Calculated properties

compound, symmetry, system, method, thermopower S with 1e+18 carriers/cm³ at 300 K [μV/K], thermopower S with 1e+19 carriers/cm³ at 300 K [μV/K], thermopower S with 1e+20 carriers/cm³ at 300 K [μV/K], thermopower S with 1e+21 carriers/cm³ at 300 K [μV/K]
Cs2NaHoCl6, Fm-3m, holes, r²SCAN+SOC, 736, 538, 341, 150